GaPdTm [Pnma]; r²SCAN; imaginary dielectric function ε_2 (interband only) at 3 eV 9.0; imaginary dielectric function ε_2 (interband only) at 5 eV 7.4
D03 Fe3Ni; r²SCAN; imaginary dielectric function ε_2 (interband only) at 3 eV 13; imaginary dielectric function ε_2 (interband only) at 5 eV 6.0
AgAl3Ba2 [Cm]; r²SCAN; imaginary dielectric function ε_2 (interband only) at 3 eV 12; imaginary dielectric function ε_2 (interband only) at 5 eV 4.1
IrSiTi [Pnma]; r²SCAN; imaginary dielectric function ε_2 (interband only) at 0.5 eV 25; imaginary dielectric function ε_2 (interband only) at 0.75 eV 14; imaginary dielectric function ε_2 (interband only) at 1 eV 24; imaginary dielectric function ε_2 (interband only) at 1.25 eV 27; imaginary dielectric function ε_2 (interband only) at 1.5 eV 28; imaginary dielectric function ε_2 (interband only) at 2 eV 23
AgSb2Se4 [C2/m]; r2SCAN+rVV10; imaginary dielectric function ε_2 (interband only) at 0.5 eV 9.3; imaginary dielectric function ε_2 (interband only) at 0.75 eV 4.2; imaginary dielectric function ε_2 (interband only) at 1 eV 2.7; imaginary dielectric function ε_2 (interband only) at 1.25 eV 2.8; imaginary dielectric function ε_2 (interband only) at 1.5 eV 3.4; imaginary dielectric function ε_2 (interband only) at 2 eV 8.7
Fe2Pt3Rh [Cmmm]; r²SCAN; imaginary dielectric function ε_2 (interband only) at 0.5 eV 66; imaginary dielectric function ε_2 (interband only) at 0.75 eV 53; imaginary dielectric function ε_2 (interband only) at 1 eV 50; imaginary dielectric function ε_2 (interband only) at 1.25 eV 40; imaginary dielectric function ε_2 (interband only) at 1.5 eV 39; imaginary dielectric function ε_2 (interband only) at 2 eV 34
AgLa2RhZn4 [Amm2]; r²SCAN; imaginary dielectric function ε_2 (interband only) at 3 eV 12; imaginary dielectric function ε_2 (interband only) at 5 eV 6.4
GaTi5Zn2 [I4/mmm]; r²SCAN; imaginary dielectric function ε_2 (interband only) at 3 eV 13; imaginary dielectric function ε_2 (interband only) at 5 eV 7.7
Al2Ca2Ga2Sr [R-3m]; r²SCAN; imaginary dielectric function ε_2 (interband only) at 3 eV 11; imaginary dielectric function ε_2 (interband only) at 5 eV 5.2
AsCaPt [I41md]; r²SCAN; imaginary dielectric function ε_2 (interband only) at 0.5 eV 48; imaginary dielectric function ε_2 (interband only) at 0.75 eV 23; imaginary dielectric function ε_2 (interband only) at 1 eV 19; imaginary dielectric function ε_2 (interband only) at 1.25 eV 25; imaginary dielectric function ε_2 (interband only) at 1.5 eV 20; imaginary dielectric function ε_2 (interband only) at 2 eV 11
La2AgSn [Fm-3m]; r²SCAN; imaginary dielectric function ε_2 (interband only) at 0.5 eV 52; imaginary dielectric function ε_2 (interband only) at 0.75 eV 34; imaginary dielectric function ε_2 (interband only) at 1 eV 17; imaginary dielectric function ε_2 (interband only) at 1.25 eV 22; imaginary dielectric function ε_2 (interband only) at 1.5 eV 26; imaginary dielectric function ε_2 (interband only) at 2 eV 19
Al13Sr7 [P-3m1]; r²SCAN; imaginary dielectric function ε_2 (interband only) at 3 eV 12; imaginary dielectric function ε_2 (interband only) at 5 eV 4.5